## In-site P near the Al₂O₃/InP(001) interface with indium-terminated InP, 8.6 Å into the InP from interface 2, the lower cation-terminated (001) face of InP against Al2O3, at a site bonded to 4 P
HISS results
remark: one site in one model; one charge is only metastable; the same calculation in HSE06 missed its lab check
thermodynamic charge-state transition energy (0/-1) from the valence band top of InP: 1.94 eV